Computed values

[DFT (r2SCAN)] IIn in Cmcm, #63 (remark: without LO-TO splitting): top optical phonon = 82 cm⁻¹
[DFT (r2SCAN)] F5KMg2 in P-62m, #189 (remark: without LO-TO splitting): top optical phonon = 557 cm⁻¹